When Fe at the Σ5 (210)[001] symmetric tilt grain boundary in fcc Cu (one solute atom per 0.86 nm²) is calculated with r²SCAN (remark: only its sign was checked against measurements), the solute-induced change in the work of separation per solute atom in the Rice-Wang model, lowest-energy site on either fracture surface (negative = embrittling) is -0.03 eV and the segregation-induced change in ideal work of fracture per unit area, solute at its most stable site on either fracture surface is -0.01 J/m2.